Simulation summary

## gaseous Ru(C7H9O2)3 (C7H9O2 has SMILES CC(=O)C1=C([O-])CCC1), from the crystalline phase in P21/c with Z_prim = 4, hypothetical structure borrowing the Al analogue's packing
r²SCAN on an unrelaxed geometry taken from a crystal results
S = 3/2 state energy relative to S = 1/2: 166 kJ/mol